| crystal | symmetry | system | method | energy of formation [eV per atom] |
|---|---|---|---|---|
| orthorhombic SnZr2Ge2Te | Cmcm | - | r²SCAN | -0.64 |
| orthorhombic strontium titanium tin oxide Sr15Ti16SnO48 | Fmm2 | without spin polarization | HSE | -3.21 |